Calculated properties

hybrid DFT (HSE06) gives Sc$_2$Ir$_6$B(1 1 1) (Fm$\bar{3}$m) (film thickness 13.8 Å) a vacuum work function of 5.22 eV.
DFT (PBEsol) predicts that Mg$_2$Pt$_4$Pd$_2$B(1 0 1) (I4/mmm) (film thickness 13.9 Å) has a vacuum work function of 5.09 eV.